DFT results

At the r2SCAN with HSE06 band edges level, a film of crystalline TaN on amorphous HfO2, interfacial oxygen 4.5 nm⁻² (remark: a learned potential made the glass; doubtful) shows a barrier height ΦBp of 2.384 eV. At the r2SCAN with HSE06 band edges level, largely disordered Hf3Pt on amorphous Al2O3 with 7 O/nm² between them (remark: a learned potential made the glass; doubtful) shows a barrier height ΦBp of 4.867 eV. According to r2SCAN+rVV10 with HSE06 band edges, the ML BiOCl/Zn (0001) interface (remark: this method failed a lab check: a barrier's change between two contacts, against spectra) has a barrier height ΦBp of 3.763 eV. According to r2SCAN with dielectric-dependent hybrid r2SCAN band edges, amorphous SiO2 on Al0.25Ga0.75N(0001) (remark: a learned potential made the glass; this method missed its lab check) has a hole injection barrier of 1.92 eV and an IPE barrier Φe of 7.74 eV.